Computed values

| compound | space group | case | functional | remark | result |
|---|---|---|---|---|---|
| clean (2 × 1) Si(001) surface | - | band of the umbrella of SiH3 bonded to Si (one mode per cell) at the reacting site after the step SiH4(g) → SiH3* + H* (at the two atoms of one dimer (bare Si and bare Si)), in-plane cell area of 2.4 nm² | rev-vdW-DF2 | not checked against measurements; the product may have lower forms | absolute IR intensity A per cell (E-field perpendicular to the surface) 120 km/mol |
| the reaction 4 Zn(C2H5)2(g) + MoI4(g) → Mo(s) + 4 Zn(C2H5)I(g) + 4 C2H4(g) + 2 H2(g) | - | - | r²SCAN+rVV10//rev-vdW-DF2 | this method missed its lab check, putting depositions too far uphill | electronic energy of reaction 0.30 eV; reaction free energy at 200 °C with each gas at 1 bar -3.45 eV; reaction free energy at 300 °C with each gas at 1 bar -4.12 eV; reaction free energy at 400 °C with each gas at 1 bar -4.78 eV |
| Al3Ti (titanium trialuminide) | I4/mmm | vacancies created by randomly removing Al atoms, D0₂₂ structure, 6.2 defects per 100 lattice sites, i.e. 8% of the Al sublattice, static lattice, directionally averaged | PBEsol + Kubo-Greenwood | not checked against measurements | residual resistivity ρ0 102 uOhm cm; ρ_res/c (c = defect concentration) 16 μΩ cm per % of sites |
| a single Ru adatom on Cu(100) with Ru in a quarter of its top layer | - | - | r²SCAN+rVV10 | not checked against measurements; the slab's magnetism may be an artefact; the added element's arrangement is assumed | activation energy for adatom hopping along the easiest direction 0.956 eV; energy barrier for the exchange mechanism with a surface atom 0.377 eV |
| GeAsSe | Pnna | P on Se's site | DFT-HSE06 | not checked against measurements | trap level Et − Ev (+/0) 0.83 eV; trap depth Ec − Et (+/0) 1.47 eV; trap level Et − Ev (0/−) 1.14 eV; trap depth Ec − Et (0/−) 1.17 eV |
| bare α-Al2O3(0001) | - | surface Al atom (bonded to 3 O, and to F of the adsorbate; 0.7 Å above the adsorbate-free surface's top heavy atom) beside reacted NF3 (split into NO (with O from the slab, with no bond to the surface) and 3 × F (on Al)), coverage 0.73 per nm² | r²SCAN+rVV10 | other products may be lower | smallest bonded Al–O distance 1.71 Å; maximum Al–O bond length 1.88 Å; distance from surface Al to the bonded F atom of the adsorbate 1.65 Å |
| aqueous Si–N bond hydrolysis in the silicon nitride model cluster Si(NH2)3-N(SiH3)2 with assistance from H2PO4⁻ | - | microsolvated by 3 extra waters, 1 mol/L etchant, associative route | ωB97M-V/C-PCM//B3LYP-D4 | this method missed its lab check; the change with temperature is unreliable; probably overstates the barrier, as another protonated group would leave first; a lower path may exist; ωB97M-V's Si-N barriers are far below those from measured etch rates | log10 of the Eyring rate constant per bond (s⁻¹) at 80 °C and 1 M etchant -5.9; log10 of the Eyring rate constant per bond (s⁻¹) at 160 °C and 1 M etchant -2.2 |
| gaseous IrCl(CO)⁺ | - | doublet, cation of: carbonylchloroiridium | ωB97X-D3(BJ) | - | harmonic frequency 1 of 6 (lowest to highest) 111 1/cm; harmonic frequency 2 of 6 (lowest to highest) 427 1/cm; harmonic frequency 3 of 6 (lowest to highest) 458 1/cm; harmonic frequency 4 of 6 (lowest to highest) 484 1/cm; harmonic frequency 5 of 6 (lowest to highest) 530 1/cm; harmonic frequency 6 of 6 (lowest to highest) 2277 1/cm |